First-principles data

monoclinic Ba3YPtRuO9 (space group #12), T = 600 K; r2SCAN; frequency below which heat is carried (50%) 51 cm-1; frequency below which heat is carried (90%) 231 cm-1
beta-SiC; r2SCAN; band edge's slope at 300 K (valence edge at a fixed lattice) 0.11 meV/K; band edge's zero point shift (valence edge at a fixed lattice) 120 meV; band edge's shift at 300 K (valence edge at a fixed lattice) 136 meV